## MoTaTi$_{2}$GeSi in P4mm, superlattice with 1/1 periodicity
r2SCAN meta-GGA results
density of states within about 0.4 eV of the Fermi energy: 0.620 states/eV per atom

## Zr2WSi2 in P4/mbm
DFT (PBEsol) results
density of states within about 0.4 eV of the Fermi energy: 0.379 states/eV per atom

## Bi$_{2}$Au$_{2}$CaSr in P3m1, superlattice with 1/1 periodicity
SevenNet-0 (machine-learned potential) results
formation energy per atom: -0.72 eV atom⁻¹

## chalcopyrite-type zinc silicon phosphide
HSE06 hybrid DFT results
m$_{e}$*: 0.33 m₀
lab value: electron mass 0.4 m_e (single crystal)

## ZnSrPF in P4/nmm
mBJ results
calculated energy gap: 1.99 eV

## NbGaSr$_{2}$O$_{6}$ in Fm$\bar{3}$m
SevenNet-0 (machine-learned potential) results
formation energy per atom: -2.67 eV atom⁻¹

## AgKCsF$_{5}$ in Pmm2, superlattice with 2/2 periodicity
optPBE-vdW results
density of states within about 0.4 eV of the Fermi energy: 0.440 states/eV per atom

## CuBaAs in P6$_{3}$/mmc
vdW-DF2 results
density of states within about 0.4 eV of the Fermi energy: 0.144 states/eV per atom

## wurtzite germanium carbide in P6$_{3}$mc
r2SCAN meta-GGA results
volume: 11.9 Å³ per atom

## MgZnS2 in P3m1, 1 + 1 superlattice
WC results
calculated energy gap: 2.49 eV

## GaAlCo$_{2}$Rh$_{2}$Mn$_{2}$ in P$\bar{4}$m2, superlattice with 1/1 periodicity
DFT (PBEsol) results
formation energy per atom: -0.40 eV atom⁻¹

## Mn$_{2}$HfAsP in P4/mmm, superlattice with 1/1 periodicity
r2SCAN meta-GGA results
formation energy per atom: -0.40 eV atom⁻¹

## CuCoWTi in Pm
EAM (force field) results
remark: doubtful: it relaxed to a cell whose proportions differ from the given one's by over 8%
volume: 14.4 Å³ per atom

## NbMo2 in P-3m1
RPA@r2SCAN results
formation energy per atom: -0.09 eV atom⁻¹

## Ta$_{2}$AsP in Imm2, superlattice with 1/1 periodicity
PET-OMat-S (machine-learned potential) results
Voigt–Reuss–Hill shear modulus: 105.4 GPa
VRH Young's modulus: 266.9 GPa
highest Gamma-point phonon wavenumber of the calculated cell: 376.6 cm⁻¹
Hill-averaged Poisson ratio: 0.266
longitudinal wave velocity of the polycrystalline aggregate: 5.339 km/s
v$_{t}$ (polycrystal): 3.014 km/s

## PtCoMg$_{4}$Ba$_{2}$ in Amm2, superlattice with 1/1 periodicity
LDA (VWN) results
calculated energy gap: 0.00 eV

## TiSeS in Imma, superlattice with 1/1 periodicity
BLYP results
density of states within about 0.4 eV of the Fermi energy: 0.261 states/eV per atom

## Rh2SnSiS2 in P21, 2 + 2 superlattice
MACE-MPA-0 (machine-learned potential) results
Voigt–Reuss–Hill shear modulus: 47.32 GPa
VRH Young's modulus: 125.1 GPa
highest Gamma-point phonon wavenumber of the calculated cell: 380.7 cm⁻¹
Hill-averaged Poisson ratio: 0.322
longitudinal wave velocity of the polycrystalline aggregate: 5.241 km/s
v$_{t}$ (polycrystal): 2.688 km/s

## TlLiBr$_{2}$Cl$_{2}$ in Cm, superlattice with 1/1 periodicity
r2SCAN+D3(BJ) results
bulk modulus K: 18 GPa

## Y$_{2}$SrSe$_{2}$S$_{2}$ in P2/m, superlattice with 3/3 periodicity
MS2 results
harmonic average of the effective mass of holes over crystal directions: 0.784 m₀

## InAuAgBa$_{2}$ in Pmmm, superlattice with 1/1 periodicity
r2SCAN meta-GGA results
formation energy per atom: -0.56 eV atom⁻¹

## Zn$_{2}$Ni$_{2}$SrBaSi$_{2}$Ge$_{2}$ in C222, superlattice with 1/1 periodicity
HSE06 hybrid DFT results
calculated energy gap: 0.00 eV

## Ti2Zn3Rh3 in R-3m, 2 + 2 superlattice
DFT (PBEsol) results
formation energy per atom: -0.48 eV atom⁻¹

## aluminium telluride in I4$_{1}$md
PBE0 results
calculated energy gap: 3.10 eV
lab value: Al2Te3 (phase not stated): band gap 2.4 eV